DFT results

formula & space group & system & method & electron affinity [eV] \\
\hline
MgS (10-10) surface & P63mc, hexagonal & slab thickness = 7.0 Å & r2SCAN+rVV10 & 3.7 \\
Sr2HfTiO6 (100) surface & I4/m, tetragonal & slab thickness = 11.3 Å & DFT-PBE & 3.1 \\
Na2HCl & - & (11-20) surface slab, ~7 Å thick ({110} of the parent cubic lattice), outermost Cl replaced by F & DFT-PBEsol & 1.1 \\
InAlPAs (11-20) surface & R3m, rhombohedral & slab thickness = 8.1 Å & DFT-PBEsol & 4.1 \\
Al2NP (11-20) surface & R3m, rhombohedral & slab thickness = 6.9 Å & DFT-PBE & 3.9 \\
Na3In2CoO6 (010) surface & C2/m, monoclinic & slab thickness = 9.4 Å & DFT (r2SCAN) & 3.0 \\
CdGeN2 & - & (11-20) surface slab, ~8 Å thick, indexed on the ordered crystal's axes, outermost Cd replaced by Pb & DFT-PBEsol & 4.2 \\
MgTe & - & (10-10) film, about 7 Å thick, with S for the outermost Te & PBE+D3(BJ) & 4.2 \\